Simulation summary

Compound	Case	Theory	Remark	Result
baddeleyite-type HfO2	complex of the fluorine interstitial and a substitutional carbon impurity at the oxygen site (F(i)–C(O)), charge 0, spin 1/2, on the O site with 3 Hf at a mean 2.08 Å, about C1 symmetry, nucleus: O with 3 Hf at 2.02 to 2.11 Å, 2.69 Å from the atom with the most spin	hybrid DFT (HSE06)	a lower, rearranged state exists	N_p↑ − N_p↓ in the atom's PAW sphere 0.012 electrons
the gas-phase dissociative ionization e⁻ + CH2F2 → CHF2 + H⁺ + 2 e⁻	-	CCSD(T)//ωB97X-D3(BJ)	-	reaction threshold energy from thermochemistry at 0 K 17.92 eV
α-cristobalite SiO2(101) with 4.9 single silanols per nm²	N atom (in C6H16MoN3; bonded to C and Mo) of the adsorbed product of the step O-Mo(NtBu)2(NMe2)* → O-Mo(NtBu)(NMe2)(NH)* + Me2C=CH2 (earlier: Mo(NtBu)2(NMe2)2 binds at O-H and loses NMe2 as HNMe2), coverage 0.61 per nm²	r2SCAN on r2SCAN+rVV10 geometries	the product may have lower forms	ground-state Bader charge of N -1.14 e; q_Bader(N) with the core hole (hole charge included) -1.06 e; adsorbate Bader electron gain in the core-hole state (overstates charge transfer) 0.17
aqueous [Al(NH2OH)(OH)(H2O)4]²⁺ ion	octahedral, singlet, ligand bound by 1 O on N, protonated at amine N; ligand, in any protonation state: hydroxylamine	B3LYP-D4/C-PCM with no outer waters	-	bond length from Al to the ligand's O on N 1.866 Å; Al–O_OH distance 1.786 Å; shortest bond distance between aluminum and an aqua ligand 1.945 Å; d_max(Al–OH2) 1.974 Å